rhombohedral RbCrTe₂ [R3m] by WC -> magnetization M 0.75 μ_B/atom
orthorhombic TaPt [Cmcm], biaxially strained by +3% in the (010) plane, cell otherwise fixed by optB86b-vdW -> density of states within about 0.2 eV of the Fermi energy 0.879 states/eV per atom, average vF 3.091 10⁵ m/s
hexagonal ZrTa₂C [P6₃/mmc], in the ZrW₂C lattice by optB88-vdW -> density of states within about 0.2 eV of the Fermi energy 0.850 states/eV per atom
cubic NbRu₂In [Fm3̄m] by MACE-MPA-0 (machine-learned potential) -> maximum phonon frequency at Γ (simulation cell) 226.2 cm-1
trigonal Ga₅Al₃TeSe₇ [P3m1] by r2SCAN+D3(BJ) -> volume per atom 25.4 A^3/atom
orthorhombic LaTiNO₂ [I2₁2₁2₁] by r2SCAN+rVV10 -> formation enthalpy -3.07 eV/atom
tetragonal B₃N₂P [I4̄m2], uniaxial strain ∥ [100]: +4.5% by GW (G₀W₀@PBE) -> theoretical Eg (direct) 2.273 eV
AlTaSe4 [P2/c] by GGA-PBEsol -> elastic Debye temperature θD 279.2 K
trigonal RbScSnBr₆ [P312] by MACE-MPA-0 (machine-learned potential) -> elastic constant C44 4.30 GPa, isotropic Poisson ratio (VRH) 0.321, longitudinal sound speed in the polycrystalline material 2.127 km s⁻¹, polycrystalline shear wave velocity 1.091 km s⁻¹, elastic Debye temperature θD 105.0 K
monoclinic CoInO₄ [P2₁/c] by HISS (remark: doubtful) -> theoretical band gap Eg 1.39 eV
monoclinic N₂Se₃O₂ [C2/c] by rVV10 -> ρ 3.912 g/cm^3, average nearest-neighbor distance ⟨dNN⟩ 1.728 Å, unit-cell parameter b 4.442 Å, unit-cell edge length c 7.169 Å, lattice angle β of the conventional cell 101.4 deg, average distance from the Se site to its 2 nearest neighbors 1.758 Å
Ruddlesden-Popper Ba₂ZrO₄ [I4/mmm], [110]–[001] shear strain: +4.5% by GGA-PBEsol -> strain energy per atom 4.685 meV per atom, τ 2.024 GPa
BeHg2STe2 [P63mc] by GGA-PBEsol -> lowest zone-center optical phonon frequency (negative if imaginary) 10.37 cm-1
orthorhombic HOF [P2₁2₁2₁] by optB88-vdW -> volume per atom 8.7 A^3/atom
half-Heusler ErPtBi, -1% isotropic strain within the (001) plane by WC (remark: doubtful: the run may have ended in a false, metastable or unconverged electronic or spin state) -> magnetization M 0.90 μ_B/atom
Ba4Pd4Te3Se [Imm2], +1% biaxial strain in the (010) plane by PET-OMat-S (machine-learned potential) (remark: without LO-TO splitting) -> highest phonon wavenumber at q = 0 (without LO–TO splitting) 141 cm-1